DFT results

[PET-OMAD-S (machine-learned potential)] ordered Hf0.5Zr0.5 (space group C2/m): enthalpy of mixing ΔH_mix with respect to pure P63/mmc hafnium and P63/mmc zirconium = -0.909 meV per atom